Ca₅Cu₂Ir₂O₁₂ (space group P1) was studied in r2SCAN+U, where its net magnetization equals 0.0 μB per atom.

Ba₈Ag₂Ga (space group C2/m) was studied in r2SCAN, where its net magnetization equals 0.0 μB per atom.

Within r2SCAN, CoGa₂Se₄ (space group I4̄) is found to have a net magnetization of 0.0 μB per atom.

Cr2BrCl3 (space group Pm) was studied in r2SCAN+U+rVV10, where its net magnetization equals 0.0 μB per atom.

CaMn(SO₄)₂ (space group C2/m) was studied in r2SCAN+U, where its net magnetization equals 0.0 μB per atom.

Rb₄K₂Fe₂O₅ (space group C2/m) was studied in r2SCAN+U, where its net magnetization equals 0.0 μB per atom.

Within r2SCAN+rVV10, C₁₂H₁₂MnN₁₀O₂S₂ (space group P2₁/c) is found to have a net magnetization of 0.0 μB per atom.

Y₅Co₂Zn (space group I4/mcm) was studied in r2SCAN, where its net magnetization equals 0.0 μB per atom.

Within r2SCAN, TiNiPdPt (space group I4̄m2) is found to have a net magnetization of 0.1 μB per atom.

Within r2SCAN, CaCrPa2O8 (space group Cmmm) is found to have a net magnetization of 0.0 μB per atom.

CrRh₆In₅ (space group Cmmm) was studied in r2SCAN, where its net magnetization equals 0.0 μB per atom.

Sr₇CaMnTi₇O₂₄ (space group R3m) was studied in r2SCAN+U, where its net magnetization equals 0.0 μB per atom.

La3GeBi (space group Cmcm) was studied in r2SCAN+rVV10, where its net magnetization equals 0.2 μB per atom.

Within r2SCAN, La7Y2 (space group P-31m) is found to have a net magnetization of 0.3 μB per atom.

Within r2SCAN, ZnRu₂O₆ (space group P321) is found to have a net magnetization of 0.0 μB per atom.

FePd₅Cu₆ (space group Immm) was studied in r2SCAN, where its net magnetization equals 0.3 μB per atom.